Simulation summary

H interstitial in 2:1:1 (In:Ga:Zn) amorphous In-Ga-Zn oxide, mean over 7 sites with 2 In around the site, Fermi level at the conduction band minimum, against ½H2 by HSE06 (remark: a learned potential made the glass; not checked against measurements) → ΔEf for q = -1, considering only hydridic H for q = -1 1.18 eV
(101) twin grain boundary in MnP-type NiSi decorated with interstitial H atoms, 1.98 at/nm² of solute by PBEsol + Landauer transport (remark: the same calculation in r2SCAN missed its lab check on pure metals' clean boundaries; a lower structure may exist; may not be converged) → solute-induced increase in specific grain boundary resistance -0.3 fΩ m², area-normalized resistance 1.31 fΩ m², mean electron reflection probability 45.3 %, Landauer conductance per unit area 0.3459 ×10¹⁵ S/m²
MeNH2 adsorbed on hydroxylated monoclinic HfO2(-111), with 2.3 terminal OH and 2.3 bridging OH per nm², adsorbed without dissociation, 0.76/nm² by ωB97M-V//r²SCAN+rVV10 (remark: not checked against measurements) → Ead (negative values indicate attraction to the surface) -1.63 eV
H interstitial in low-density amorphous InGaZnO4 (5.53 g/cm³), structure 5, 168 atoms per cell, EF = EC, μ = ½E(H2) by HISS (remark: a learned potential made the glass; not checked against measurements) → E_form (q = +1, most stable site) -1.05 eV, formation energy E_f at the most favorable site for charge -1, with the -1 state restricted to the hydride -0.30 eV
SiO2 on 4H-SiC(1-100), Si atom (bonded to 1 H at 1.47 Å and 3 C at 1.86 to 1.89 Å; 0.4 Å into the 4H-SiC from the interface) in a stack by PBEsol ΔSCF on HSE06 geometries (remark: atoms' shifts narrowly missed their lab check; one small model of the interface; the frozen core made Si's shifts 12% too large in test molecules) → Si 2p CLS vs. mean BE inside 4H-SiC -0.27 eV, Si 2p BE shift excluding final-state screening, referenced to the mean line in the interior of the 4H-SiC -0.54 eV, core-hole screening contribution to the Si 2p shift with respect to the average line in the interior of the 4H-SiC 0.27 eV
cubic Ni (#225), interstitial H diffusion, ferromagnetic state, no tunneling correction by PBEsol + harmonic transition-state theory on rescaled RPBE geometries and vibrations (remark: the same calculation in RPBE missed its lab check on activation energies) → log₁₀ D (D in m²/s) at 100 °C -13.5, log₁₀ D (D in m²/s) at 400 °C -10.2, log₁₀ D (D in m²/s) at 800 °C -8.8, effective activation energy of diffusivity, −kB d(ln D)/d(1/T), at 400 °C 0.53 eV, base-10 logarithm of the Arrhenius prefactor for diffusion in m²/s at 400 °C -6.3
Σ37 (610)[001] symmetric tilt grain boundary in bcc W by RPBE (remark: not checked against measurements) → work of separation (W_sep) 5.26 J/m^2
gaseous ZrHF, name: fluorohydridozirconium by CCSD(T)//ωB97X-D3(BJ) (remark: not checked against measurements; spin-contaminated) → vertical electron affinity (VEA) 0.94 eV, adiabatic electron affinity EA_ad 0.99 eV, negative-ion vertical detachment energy 1.00 eV
gas-phase dissociative electron attachment e⁻ + Nb(NtBu)Cl2 → Nb(NtBu)Cl⁻ + Cl by ωB97M-V//ωB97X-D3(BJ) (remark: not checked against measurements; a ground state's spin is unsure) → Eth (thermochemical, 0 K) 3.55 eV
gas-phase ion-pair formation e⁻ + 4-ClC6H4NH2 → C6H6N⁺ (SMILES Nc1cc[c]cc1) + Cl⁻ + e⁻, parent molecule: 4-chloroaniline by ωB97M-V//ωB97X-D3(BJ) (remark: not checked against measurements) → Eth (thermochemical, 0 K) 8.21 eV
OH-terminated α-cristobalite SiO2(101) bearing 4.9 single Si–OH groups per square nanometer, C atom (in C13H17HfO4; bonded to 3 C and Hf) of the adsorbed product of the step O-Hf(MeCp)2(OMe)* + O3 → O-Hf(MeCp)(OMe)(MeCpO3)* (earlier: Hf(MeCp)2Me(OMe) binds at O-H and loses Me as CH4), 0.61 nm⁻² coverage by r²SCAN on r²SCAN+rVV10 geometries (remark: the product may have lower forms) → Bader charge on C in the ground state -0.14 e, Bader charge on C in the core-hole state, including the charge of the hole -1.25 e, increase in the adsorbate's Bader electron population with the core hole (an overestimate of the charge transfer) 0.11
amorphous Al2O3 with 7.2 OH per nm², full inhibitor layer of butanoic acid (bound by nPrCOOH + OH* → C4H7O2* + H2O), 1.11 nm² cell, 4.5 molecules per nm² by HSE06-D3(BJ)//r²SCAN+rVV10 (remark: r2SCAN+rVV10 missed its lab check on layers' densities and losses; one patch of a glass that a learned potential made; the slab has a lower form) → total reaction energy of the layer divided by its number of molecules -0.58 eV, reaction energy for refilling the vacancy left by the most weakly bound molecule -0.52 eV
clean (111) surface of iridium, P atom (in ClP; bonded to Cl, and to 3 Ir of the surface) of reacted PCl3 (split into ClP (on Ir) and 2 × Cl (on Ir)), 0.98 nm⁻² coverage by RPBE ΔSCF on r²SCAN+rVV10 geometries (remark: its lab check passed, but had no case like this; other products may be lower) → P 2p3/2 BE (vs. EF, one-point calibration to experiment) 130.08 eV
reaction 3 NiCp2(g) + 2 SiCl4(g) + 7 H2(g) → Ni3Si2(s) + 6 CpH(g) + 8 HCl(g) by r²SCAN+rVV10//rev-vdW-DF2 (remark: this method missed its lab check, putting depositions too far uphill) → E_elec(products) − E_elec(reactants) 2.11 eV, reaction free energy at 200 °C with each gas at 1 bar 0.54 eV, reaction free energy at 300 °C with each gas at 1 bar 0.12 eV, reaction free energy at 400 °C with each gas at 1 bar -0.27 eV
t-phase Hf0.75Zr0.25O2 (space group P42/nmc), fully relaxed, single Hf24Zr8O64 SQS by r²SCAN (remark: the same calculation in r2SCAN+rVV10 missed its lab check) → energy relative to the polar orthorhombic Pca2_1 phase 69.4 meV per formula unit
magnesium-doped Hf0.5Zr0.5O2 in the polar Pca2_1 phase, Mg on 3.12% of cation sites with compensating V_O on 1.56% of O sites, lattice-matched to the polar phase's (001) plane under -3% biaxial strain, own minimum-energy orientation, cation disorder from a single Zr16Hf15MgO63 SQS by LDA (remark: not checked against measurements) → pseudocubic short-axis length 4.846 Å, intermediate pseudocubic lattice parameter 5.032 Å, largest pseudocubic lattice parameter 5.252 Å
the gas-phase reaction Si(OMe)3(OtBu) → Si(OH)(OMe)3 + Me2C=CH2 by transition-state theory on ωB97M(2)//PBE0-D3(BJ) (remark: not checked against measurements) → log10 of the high-pressure-limit rate constant in s⁻¹ at 200 °C -11.8, log10 of the high-pressure-limit rate constant in s⁻¹ at 300 °C -7.2, log10 of the high-pressure-limit rate constant in s⁻¹ at 400 °C -4.1
bixbyite In2O3 (Ia-3), Ge migration by the interstitial mechanism, path: the lowest for long-range travel, charge +4 by PBEsol (remark: depends on the cell's size; not checked against measurements) → barrier height for migration 1.06 eV
clean (0001) surface of ruthenium, band of the antisymmetric C-H stretch of CH3 bonded to N (2 modes per cell) at the reacting site before the step NMe2* + H* → HNMe2 (earlier: HNMe2 dissociates at a bond to H), 1.0 nm² surface cell by rev-vdW-DF2 → average bond length for the stretching mode 1.107 Å
(0001) surface of β-Si3N4 covered by 6.0 NH2 and 6.0 NH per nm², reaction N-H* + Zr(NEtMe)4 → N-Zr(NEtMe)3* + HNEtMe (first ligand exchange), 1.50 nm² supercell by rev-vdW-DF2//r²SCAN+rVV10 (remark: r2SCAN+rVV10 missed its lab check on barriers) → activation barrier relative to the adsorbed state 0.76 eV, transition state energy with respect to the isolated reactants 0.08 eV, reverse activation energy from the adsorbed products 0.33 eV
diamond cubic Si, (O_i–Sb_Si) defect complex, charge +1, C1 but nearly Cs symmetry, local vibrational mode: the 2nd highest of 2, mostly of atoms other than the defect's O by HSE06 at r²SCAN's lattice → harmonic mode frequency ω (64-site supercell, Brillouin zone sampled at one point) 639 1/cm
bare molybdenum(110), reaction Mo(NtBu)2(NMe2)2 → Mo(NtBu)2(NMe2)* + NMe2* (Mo(NtBu)2(NMe2)2 = bis(tert-butylimido)bis(dimethylamido)molybdenum) at a full inhibitor layer of trimethoxy(propyl)silane (bound by Si(nPr)(OMe)3 → SiC5H13O2* + CH2O* + ½ H2; 2.0 per nm²), 10 Pa gas pressure, 1.54 nm² cell by transition-state theory on rev-vdW-DF2//r²SCAN+rVV10 (remark: not checked against measurements; the inhibitors move aside, over an unknown barrier; with estimated vibrations) → activation energy of the reaction from the adsorbed state, from the local Arrhenius slope at 250 °C 2.65 eV, log10 of the rate constant from the adsorbed state in s⁻¹ at 250 °C -17.0, log10 of the site-normalised forward rate (s⁻¹) at 250 °C, reverse step neglected -26.3
Pt adatom on monolayer 1H-MoS2 (free-standing, one S vacancy in the upper face) under 2% biaxial tension by HSE06+rVV10 on r²SCAN+rVV10 geometries (remark: the same calculation in r2SCAN+rVV10 missed its lab check) → binding energy at the global-minimum site with respect to the free atom, positive if bound 5.90 eV, ETS − E_free atom for penetration through the sheet -1.55 eV, most favorable site energy, adatom on the perfect sheet as reference -2.87 eV, energy of the penetration transition state referenced to the adatom on the pristine sheet 1.47 eV
gas-phase reaction ZrCl3(SMe) → ZrCl3 + SMe by a collision-limit estimate on ωB97M(2)//PBE0-D3(BJ) (remark: not checked against measurements) → log10 of the upper limit to the high-pressure-limit rate constant (s⁻¹) at 200 °C -20.0, log10 of the upper limit to the high-pressure-limit rate constant (s⁻¹) at 300 °C -13.3, log10 of the upper limit to the high-pressure-limit rate constant (s⁻¹) at 400 °C -8.7
Σ5 (001) twist grain boundary in diamond-cubic Ge by r²SCAN (remark: not checked against measurements) → reversible work of separation into plain, relaxed crystal faces 2.49 J/m^2, ideal brittle fracture energy of the perfect lattice on the GB planes 3.20 J/m^2
gadolinium-doped Hf0.5Zr0.5O2 in the polar Pca2_1 phase, Gd on 6.25% of cation sites with compensating V_O on 1.56% of O sites, lattice-matched to the polar phase's (001) plane under -2% biaxial strain, own minimum-energy orientation, cation disorder from a single Hf15Zr15Gd2O63 SQS by r²SCAN (remark: not checked against measurements) → pseudocubic short-axis length 4.969 Å, intermediate pseudocubic lattice parameter 5.178 Å, largest pseudocubic lattice parameter 5.306 Å
SiGe:B (F-43m, N_B = 7.3×10²⁰ cm⁻³, 3.12% of Ge sites), ordered alloy, periodic dopants in charge state q = 0, undoped lattice parameters from r2SCAN, w/o SOC by LAK on r²SCAN geometries (remark: the same calculation in HSE06 missed its lab check) → computed change in the gap between the host-like VBM and CBM on doping -0.019 eV
one Sn atom on free-standing monolayer 1H-WS2 with O in place of one S of the upper face, at the transition state for passing through by r²SCAN+rVV10 → Δz from the sheet mid-plane (positive upward) -1.62 Å, Bader charge of Sn 0.87 e, Sn magnetic moment (Hirshfeld) 0.00 Bohr magnetons, M_tot 0 Bohr magnetons, minimum Sn–S distance 2.26 Å, minimum Sn–W distance 2.52 Å
amorphous In-Ga-Zn-O (In:Ga:Zn = 5:1:6), Ga atom (neighbours O at 1.85, 1.86 and 1.91 Å; H at 1.58 Å; nearest metal In at 2.99 Å; 1.58 Å from the defect) at an O vacancy holding two H (charge +1; as one H on metal and a hydroxyl; the missing O was bonded to 2 In and 1 Ga; nearest metals Ga at 1.9 Å, In at 2.4 Å, In at 2.5 Å, Zn at 3.2 Å and Zn at 3.7 Å) by r²SCAN (remark: a learned potential made the glass; this form is never the stable one in HSE06) → s-orbital spin population in the atom's PAW sphere 0.012 electrons, l = 1 projected spin population in the atom's PAW augmentation sphere 0.015 electrons, d-orbital spin population in the atom's PAW sphere 0.002 electrons
isolated Cu adatom on Cu(100) with 0.25 ML of Ta substituted into the surface layer by r²SCAN+rVV10 (remark: the adatom is partly embedded, or the surface buckles under it; the added element's arrangement is assumed) → adatom–Cu bond length (shortest) at the most stable site 2.36 Å, adsorption height at the most stable site, measured from the clean surface's topmost atom 1.27 Å, QTAIM (Bader) charge at the minimum-energy site -0.18 e, unsigned Hirshfeld spin moment of the adatom in its ground-state adsorption site 0.00 Bohr magnetons
α-Ga2O3, Zr_Ga, charge state +1, free-carrier scattering neglected, defect concentration 1 × 10²⁰ cm⁻³, directionally averaged by HSE06 (partly with r²SCAN force constants) + T-matrix and Boltzmann transport (remark: the same calculation in r2SCAN missed its lab check on dopants that give free carriers; the defect's scattering is probably a little low) → 300 K lattice thermal conductivity with phonon MFPs boundary-limited to 20 nm 5.40 W/mK, 300 K lattice thermal conductivity with phonon MFPs boundary-limited to 100 nm 8.10 W/mK, 300 K lattice thermal conductivity with phonon MFPs boundary-limited to 1000 nm 11.7 W/mK
clean (-111) surface of monoclinic ZrO2, ordered monolayer of the phosphonic acid C8H19O3P (R-PO(OH)2 → RPO3H* + H*, R = octyl, H* on a surface anion), packing density 4.51 molecules/nm², 2 per supercell by BEEF-vdW on rev-vdW-DF2 geometries (remark: not checked against measurements; a proton has passed between the heads, so the equation gives their average form) → average reaction energy per adsorbate (uncoated surface and gas as reference, negative = favourable) -2.35 eV